DFT results

grain boundary diffusion of Cr along the Σ5 (310)[001] symmetric tilt grain boundary in fcc Au by RPBE (remark: the same calculation in r2SCAN missed its lab check; may depend on the cell's width; metastable, as the host can rebuild around the defect) → energy difference between the Cr interstitial or interstitialcy and the most stable state of Cr there 0.56 eV